Computed values

Compound & Space group & Theory & Density of states within about 0.2 eV of the Fermi level [states/eV per atom] \\
\hline
NiRuSrSi$_2$ & I$\bar{4}$m2 & MS2 & 0.327 \\